Zn6SeSTe4 in I222, -0.8% biaxial strain in the (010) plane by HSE06 (remark: without LO-TO splitting) → maximum zone-center phonon frequency (no LO-TO splitting) 267 1/cm
CsFr₃Br₄I₄ in #38 by HSE06 → formation energy per atom -1.2 eV/atom
hexagonal InNi₃, -2.4% uniaxial strain along [1-100] by PBEsol → magnetic moment per atom 0.1 μB/atom
LuYPSbO₈ in #119 by HSE06 → calculated lowest direct band-gap energy E_dir 4.779 eV
AlScN₂ in #47 by r2SCAN → V/N 10 Å³ per atom
SrCs₂F₄ in #139, at 4 GPa by PBEsol → calculated lowest direct band-gap energy E_dir 6.118 eV
AlAuSe₂ in #84 by HLE16 → average electronic part of the relative permittivity 3.935, static refractive index n(0) averaged over directions 1.984, birefringence (ne − no) 0.067
Au₆As₂O₆SeS in #146 by PBEsol → V/N 19 Å³ per atom